isolated system of one neutral titanium atom and one neutral lead atom, head-on impact, CM-frame energies, lowest electronic state obtained by scalar-relativistic LDA (remark: not checked against measurements) -> internuclear separation at closest approach for E = 300 eV 0.890 angstrom, internuclear separation at closest approach for E = 1000 eV 0.650 angstrom, internuclear separation at closest approach for E = 3000 eV 0.4631 angstrom
isolated system of one neutral hafnium atom and one neutral platinum atom, head-on impact, CM-frame energies, lowest electronic state obtained by scalar-relativistic MP2 (remark: not checked against measurements; lacks spin-orbit coupling, which matters here) -> internuclear separation at closest approach for E = 30 eV 1.425 angstrom, internuclear separation at closest approach for E = 100 eV 1.202 angstrom
isolated system of one neutral phosphorus atom and one neutral gold atom, head-on impact, CM-frame energies, lowest electronic state obtained by scalar-relativistic PBE0 (remark: not checked against measurements) -> internuclear separation at closest approach for E = 1000 eV 0.588 angstrom, internuclear separation at closest approach for E = 3000 eV 0.4125 angstrom
an isolated pair of neutral Fe and Cs atoms, lowest electronic state found, head-on collision, by centre-of-mass energy by scalar-relativistic ωB97M-V (remark: not checked against measurements) -> internuclear separation at closest approach for E = 1000 eV 0.624 angstrom, internuclear separation at closest approach for E = 3000 eV 0.4484 angstrom